crystal & space group & method & result \\
\hline
intermetallic Cr₂RhPt & Pmm2, orthorhombic & r²SCAN & number of 3d electrons per chromium atom in filled states 4.9; chromium 3d band centre (filled states only, Fermi level at zero) -2.09 eV; number of 4d electrons per rhodium atom in filled states 8.3; rhodium 4d band centre (filled states only, Fermi level at zero) -2.77 eV; number of 5d electrons per platinum atom in filled states 8.9; platinum 5d band centre (filled states only, Fermi level at zero) -4.14 eV \\
C₂₀H₂₈Cu₃N₄O₁₆ & P-1, triclinic & r2SCAN+rVV10 & number of 2p electrons per nitrogen atom in filled states 3.7; centre of gravity of the occupied N 2p states with respect to the top of the valence band -5.82 eV; number of 1s electrons per hydrogen atom in filled states 0.5; centre of gravity of the occupied H 1s states with respect to the top of the valence band -6.65 eV; number of 3d electrons per copper atom in filled states 9.3; centre of gravity of the occupied Cu 3d states with respect to the top of the valence band -2.24 eV \\
Y₂Pt₄CuGe₃ (yttrium platinum copper germanide) & P-4m2, tetragonal & r²SCAN & number of 4s electrons per germanium atom in filled states 1.4; germanium 4s band centre (filled states only, Fermi level at zero) -9.66 eV; number of 4p electrons per germanium atom in filled states 3.0; germanium 4p band centre (filled states only, Fermi level at zero) -4.13 eV \\
CsRh(SeO₄)₂ & P-3, trigonal & r²SCAN & number of 2p electrons per oxygen atom in filled states 4.8; centre of gravity of the occupied O 2p states with respect to the top of the valence band -3.73 eV \\
CaNi₆Sb₄ (calcium nickel antimonide) & P-6m2, hexagonal & r²SCAN & number of 3d electrons per nickel atom in filled states 9.0; nickel 3d band centre (filled states only, Fermi level at zero) -1.95 eV; number of 5s electrons per antimony atom in filled states 1.6; antimony 5s band centre (filled states only, Fermi level at zero) -10.47 eV; number of 5p electrons per antimony atom in filled states 3.8; antimony 5p band centre (filled states only, Fermi level at zero) -4.25 eV \\
Sc₆Rh₅Si (scandium rhodium silicide) & Cmmm, orthorhombic & r²SCAN & number of 3d electrons per scandium atom in filled states 1.8; scandium 3d band centre (filled states only, Fermi level at zero) -2.64 eV; number of 4d electrons per rhodium atom in filled states 8.4; rhodium 4d band centre (filled states only, Fermi level at zero) -2.90 eV; number of 3p electrons per silicon atom in filled states 3.2; silicon 3p band centre (filled states only, Fermi level at zero) -3.19 eV \\
intermetallic Ca₂PtCu₃Al₄ & P-4m2, tetragonal & r²SCAN & number of 5d electrons per platinum atom in filled states 9.1; platinum 5d band centre (filled states only, Fermi level at zero) -3.89 eV; number of 3d electrons per copper atom in filled states 9.7; copper 3d band centre (filled states only, Fermi level at zero) -3.45 eV; number of 3p electrons per aluminum atom in filled states 2.6; aluminum 3p band centre (filled states only, Fermi level at zero) -2.79 eV \\
BaPt2In2 & I4/mmm & r²SCAN & number of 5p electrons per indium atom in filled states 2.2; indium 5p band centre (filled states only, Fermi level at zero) -2.98 eV \\
C₁₆H₁₈AuCl₂NO₂ & P-1, triclinic & r2SCAN+rVV10 & number of 2p electrons per nitrogen atom in filled states 3.6; centre of gravity of the occupied N 2p states with respect to the top of the valence band -5.10 eV; number of 1s electrons per hydrogen atom in filled states 0.7; centre of gravity of the occupied H 1s states with respect to the top of the valence band -5.63 eV; number of 5d electrons per gold atom in filled states 9.1; centre of gravity of the occupied Au 5d states with respect to the top of the valence band -3.30 eV \\
TlLa3O6 & Cmc21 & r²SCAN & number of 4f electrons per lanthanum atom in filled states 0.2; centre of gravity of the occupied La 4f states with respect to the top of the valence band -0.87 eV; number of 2p electrons per oxygen atom in filled states 4.8; centre of gravity of the occupied O 2p states with respect to the top of the valence band -1.23 eV \\
Ca3In3SnBi2 & P-62m & r2SCAN+rVV10 & number of 5s electrons per indium atom in filled states 1.5; indium 5s band centre (filled states only, Fermi level at zero) -5.08 eV; number of 5p electrons per indium atom in filled states 2.1; number of 5s electrons per tin atom in filled states 1.4; tin 5s band centre (filled states only, Fermi level at zero) -7.72 eV; number of 5p electrons per tin atom in filled states 2.9 \\
K6TeCl4 & Cmcm & r2SCAN+rVV10 & number of 3p electrons per potassium atom in filled states 6.0; centre of gravity of the occupied K 3p states with respect to the top of the valence band -14.22 eV; number of 5s electrons per tellurium atom in filled states 1.8; centre of gravity of the occupied Te 5s states with respect to the top of the valence band -9.25 eV; number of 5p electrons per tellurium atom in filled states 5.4; centre of gravity of the occupied Te 5p states with respect to the top of the valence band -0.86 eV \\
CaAl₂Si₃O₁₀·2H₂O & Cc, monoclinic & r²SCAN & number of 2p electrons per oxygen atom in filled states 5.2; centre of gravity of the occupied O 2p states with respect to the top of the valence band -2.46 eV \\
C4H12AlF5N10 & Fdd2 & r2SCAN+rVV10 & number of 1s electrons per hydrogen atom in filled states 0.4; centre of gravity of the occupied H 1s states with respect to the top of the valence band -8.16 eV; number of 2p electrons per fluorine atom in filled states 5.7; centre of gravity of the occupied F 2p states with respect to the top of the valence band -4.21 eV \\
La2Ni2Ga & C2/c & r²SCAN & number of 4s electrons per gallium atom in filled states 1.2; gallium 4s band centre (filled states only, Fermi level at zero) -6.57 eV; number of 4p electrons per gallium atom in filled states 2.3; gallium 4p band centre (filled states only, Fermi level at zero) -2.17 eV \\
intermetallic AgAu₄Sn & C2/m, monoclinic & r²SCAN & number of 5p electrons per tin atom in filled states 2.9; tin 5p band centre (filled states only, Fermi level at zero) -4.19 eV \\
Y3Zr2NbN6 & C2/m & r²SCAN & number of 2p electrons per nitrogen atom in filled states 4.1; nitrogen 2p band centre (filled states only, Fermi level at zero) -4.50 eV \\
Ti4Sn(PO4)6 & R-3 & r²SCAN & number of 3d electrons per titanium atom in filled states 1.9; centre of gravity of the occupied Ti 3d states with respect to the top of the valence band -4.25 eV; number of 5s electrons per tin atom in filled states 1.9; centre of gravity of the occupied Sn 5s states with respect to the top of the valence band -3.10 eV; number of 5p electrons per tin atom in filled states 0.8; centre of gravity of the occupied Sn 5p states with respect to the top of the valence band -3.90 eV \\
RbScInTe₃ (rubidium scandium indium telluride) & P2₁/m, monoclinic & r2SCAN+rVV10 & number of 5p electrons per indium atom in filled states 1.8; number of 5s electrons per tellurium atom in filled states 1.8; tellurium 5s band centre (filled states only, Fermi level at zero) -10.56 eV; number of 5p electrons per tellurium atom in filled states 4.6; tellurium 5p band centre (filled states only, Fermi level at zero) -2.04 eV \\
La2CuZn4Ga3 & P-4m2 & r²SCAN & number of 5d electrons per lanthanum atom in filled states 2.4; lanthanum 5d band centre (filled states only, Fermi level at zero) -2.14 eV; number of 4f electrons per lanthanum atom in filled states 0.2; lanthanum 4f band centre (filled states only, Fermi level at zero) -1.56 eV; number of 3d electrons per copper atom in filled states 9.7; copper 3d band centre (filled states only, Fermi level at zero) -2.83 eV \\
intermetallic Ba₂In₄Ga₃Al & P-4m2, tetragonal & r²SCAN & number of 5p electrons per barium atom in filled states 5.9; barium 5p band centre (filled states only, Fermi level at zero) -14.08 eV; number of 5s electrons per indium atom in filled states 1.1; indium 5s band centre (filled states only, Fermi level at zero) -5.89 eV; number of 5p electrons per indium atom in filled states 2.2; indium 5p band centre (filled states only, Fermi level at zero) -3.19 eV \\
GdTa3O9 & C2/m & r²SCAN & number of 2p electrons per oxygen atom in filled states 4.9; centre of gravity of the occupied O 2p states with respect to the top of the valence band -2.74 eV \\
cubic inverse perovskite Ca₃GeO & - & r²SCAN & number of 4s electrons per germanium atom in filled states 1.7; centre of gravity of the occupied Ge 4s states with respect to the top of the valence band -7.84 eV; number of 4p electrons per germanium atom in filled states 4.5; centre of gravity of the occupied Ge 4p states with respect to the top of the valence band -1.61 eV; number of 2p electrons per oxygen atom in filled states 5.4; centre of gravity of the occupied O 2p states with respect to the top of the valence band -5.21 eV \\
Sc₂SnS (scandium tin sulfide) & R-3m, rhombohedral & r²SCAN & number of 3d electrons per scandium atom in filled states 2.0; scandium 3d band centre (filled states only, Fermi level at zero) -2.82 eV; number of 5s electrons per tin atom in filled states 1.5; tin 5s band centre (filled states only, Fermi level at zero) -7.76 eV; number of 5p electrons per tin atom in filled states 3.0; tin 5p band centre (filled states only, Fermi level at zero) -2.69 eV \\